Computed values

Within r²SCAN, RbPu₂F₈ (C2/m) is found to have a sizes of spin moments (with spin-orbit coupling, Pu) of 3.86 μB and a net spin moment (with spin-orbit coupling) of 8.68 μB per formula unit.